DFT results

Al2 As3 Ga4 Sb3 [P-4m2] by evGW@r2SCAN -> computed smallest direct gap 1.138 eV
Tl2SnHg2Te4 [C2/m] by r2SCAN -> electron band mass 0.20 m0
BiTeS [C2/m], +2.4% uniaxial strain along [010] by PET-OMAD-S (machine-learned potential) (remark: without LO-TO splitting) -> highest Γ-point phonon frequency 208 cm⁻¹
Cs1 H2 I1 [Pmmn], +1.6% biaxial strain parallel to (001) by LDA -> total energy per atom referenced to zero strain 1.159 meV/atom, mean in-plane stress (negative in compression) 0.408 GPa